Calculated properties

crystal & space group & system & functional & result \\
\hline
Y2Sc2AlN5 & Cm & -2.4% uniaxial strain along [100] & GGA-PBEsol & lattice constant a 9.880 Å; lattice constant b 4.640 Å; lattice constant c 7.108 Å; density 5.064 g/cm³; mean distance to the nearest neighbour 2.124 Å; shortest distance from Al to its first shell of neighbours 1.998 Å \\
Ga16 Pt7 V6 & Fm-3m & - & GGA-PBE & lattice constant a 12.37 Å \\